Calculated properties

a-In-Zn-O (cation ratio In:Zn = 1:1), O atom (bonded to 2 In and 2 Zn; 3.21 Å from the defect) at interstitial H (charge -1; as a hydroxyl; nearest metals Zn at 2.5 Å, Zn at 2.6 Å, Zn at 2.7 Å, In at 2.8 Å and Zn at 3.0 Å) | HSE06 on r²SCAN geometries (remark: such values missed their lab check; a learned potential made the glass; it may ionize in a larger cell; metals trap two of the electrons, and in HSE06 such forms are almost never as stable as charge +1; includes a lasting rearrangement of the glass) | ¹⁷O quadrupole coupling constant (C_Q): 3.78 MHz
5-layer stack of InSe in AbbA BccB CaaC AbbA BccB stacking, site letters run upward through the stack, cations lowercase and anions uppercase | r²SCAN+rVV10 (remark: not checked against measurements) | interlayer adhesion energy per interface: 14.89 meV/Å² | ΔV (top vacuum − bottom vacuum): -1.9 mV | vertical electric polarisation P_2D (upwards taken as positive): -0.017 pC/m